Calculated properties

Within HSE06 on r²SCAN geometries, an O atom (bonded to 3 Ga; 2.56 Å from the defect) at an O vacancy holding two H (charge +2; as one H on metal and a hydroxyl; the missing O was bonded to 3 Ga; nearest metals Ga at 1.9 Å, Ga at 2.3 Å, Ga at 2.5 Å, Ga at 2.7 Å and Ga at 2.9 Å) in a-Ga2O3 (remark: such values missed their lab check; a learned potential made the glass) is found to have a ¹⁷O C_Q of 5.42 MHz. Within DFT (r2SCAN), an O atom (bonded to 2 In and 1 Ga; 3.71 Å from the defect) at interstitial H (charge +1; as a hydroxyl; nearest metals Ga at 2.4 Å, In at 2.5 Å, Ga at 2.5 Å, Ga at 2.8 Å and Ga at 3.0 Å) in amorphous multicomponent oxide with In, Ga and Zn cations in a mole ratio of 2:3:1 (remark: such values missed their lab check; a learned potential made the glass; includes a lasting rearrangement of the glass) is found to have a ¹⁷O C_Q of 6.12 MHz and an asymmetry parameter of the nuclear quadrupole interaction of 0.59.